Within r2SCAN meta-GGA, the (10-10) surface of Sc2PdGa3 (P63/mmc) (9.1 Å film) is found to have an avg. NN distance rNN of 2.715 angstrom, a film thickness measured between the outermost atomic centers of 8.028 angstrom and a shortest interatomic distance of 2.499 angstrom.
Within BEEF-vdW, In substituting for Sb (site 1 of 2) in Y6Bi2Sb3Te (P-1) (1 in 9) (remark: doubtful: it includes the strain energy of another functional's geometry) is found to have an energy of substitution of 2.03 eV.
V_Mg^{0} (next to 2 Hf and 10 Mg) in CaMg14Hf (P-6m2, #187) (supercell size: 32 atoms) was studied in BLYP, where its near-Fermi-level density of states (DOS, window half-width ≈ 0.4 eV) equals 0.584 states/eV per atom.
The (10-10) surface of Y3RhGa3Sn2 (P-62m) (12.4 Å film) was studied in PET-MAD-S 1.6 (machine-learned potential), where its specific surface energy equals 1.01 J/m^2.
Within r2SCAN meta-GGA, Ca2MgS3 (Immm, #71) is found to have a strong-absorption onset (α = 10 μm⁻¹) of 4.138 eV, a reflectance (589 nm) of 16.10 %, a refractive index at 589 nm of 2.340, an extinction coefficient k at 589 nm of 0.000, a refractive index at 193 nm of 2.617 and an extinction coefficient k at 193 nm of 1.348.
Within HSE06 hybrid DFT, a (110)-oriented AgAl surface (P4/mmm, #123) (d_slab = 10.1 Å) (remark: doubtful) is found to have a near-Fermi-level density of states (DOS, window half-width ≈ 0.2 eV) of 0.314 states/eV per atom.
Within HSE06 hybrid DFT, a (100)-oriented BeCd2SeTe2 surface (I-4m2, #119) (d_slab = 10.6 Å) is found to have a specific surface energy of 0.28 J/m^2.
Within r2SCAN meta-GGA, a (010) film of AgIn5 (~13 Å thick) (remark: doubtful) is found to have a near-Fermi-level density of states (DOS, window half-width ≈ 0.2 eV) of 0.404 states/eV per atom.
Nb2W2O11 (R-3m) was studied in HSEsol, where its calculated smallest valence-to-conduction band gap at the same k-point equals 3.684 eV.
Within HSE06 hybrid DFT, SnC2O4 (C2/c, #15) is found to have a calculated widest band gap in the vicinity of the Fermi level of 3.811 eV and a calculated energy gap between occupied and unoccupied states of 3.811 eV.
Within HSE06 hybrid DFT, Ag2TeS (Pc, #7) is found to have a calculated widest band gap in the vicinity of the Fermi level of 0.910 eV and a calculated energy gap between occupied and unoccupied states of 0.910 eV.
Within DFT-LDA, V_Ge^{0} (site 3 of 4) in CoNi3Ge4 (Pm, #6) (32-atom supercell, referenced to the pure elements) (remark: doubtful: it includes the strain energy of another functional's geometry) is found to have a formation enthalpy of 3.10 eV.
Within HSE06 hybrid DFT, V_Ge^{0} (site 3 of 3) in Sn2Ge3SSe4 (Cm, #8) (supercell size: 30 atoms) is found to have a calculated energy gap between occupied and unoccupied states of 0.000 eV.
The (001) surface of CoPt (I41/amd) (9.4 Å film) was studied in r2SCAN meta-GGA, where its work function φ equals 5.06 eV.
A sheet of CdAt2 (R-3m, #166) (4L) was studied in PBEsol+D3, where its ionisation energy equals 5.71 eV.
C_N in La2PtN2 (I4/mmm, #139) (site fraction 1/10) was studied in HSE06 hybrid DFT, where its energy of substitution equals 3.17 eV.
Within TM, a (001)-oriented K2IrBr6 surface (C2/m, #12) (d_slab = 17.8 Å) is found to have a magnetic moment per atom of 0.11 μ_B/atom.
K8Sc4In4PO15 (Cm, #8) was studied in r2SCAN meta-GGA, where its maximum spin magnetic moment on a single atom equals 0.494 Bohr magnetons.
Within PBEsol+DMFT, V_Ru^{0} in MnRuIrGe (F-43m, #216) (supercell size: 32 atoms) is found to have a largest long-lived d-shell local moment in the paramagnetic state of 3.671 Bohr magnetons and a maximum instantaneous local moment of a d shell of 3.812 Bohr magnetons.
Si_Mg in wolframite-type MgMoO4 (25% Si doping) was studied in MGGAC, where its net μ_spin per cell equals 2.001 Bohr magnetons and its maximum spin magnetic moment on a single atom equals 0.803 Bohr magnetons.
A neutral Cu vacancy (site 1 of 5) in LaCu10In (Pmmm) (24-atom cell) was studied in r2SCAN+SOC, where its near-Fermi-level density of states (DOS, window half-width ≈ 0.4 eV) equals 0.397 states/eV per atom.
As measured, undoped BaF2 (Fm-3m) has a band gap of 10.6 eV. Within HSE06 hybrid DFT, H_i^{0} in cubic BaF2 (supercell size: 24 atoms) is found to have a calculated widest band gap in the vicinity of the Fermi level of 5.693 eV, a calculated energy gap between occupied and unoccupied states of 5.693 eV, a net μ_spin per cell of 1 Bohr magnetons and a maximum spin magnetic moment on a single atom of 0.857 Bohr magnetons.
Within HSE06 hybrid DFT, La2TiZnBiAsO2 (I212121) is found to have a calculated bandgap energy of 0.00 eV.
A neutral H vacancy in LiPdH (P4/mmm) (48-atom cell, from the pure elements) was studied in DFT (PBEsol), where its formation enthalpy equals 0.43 eV.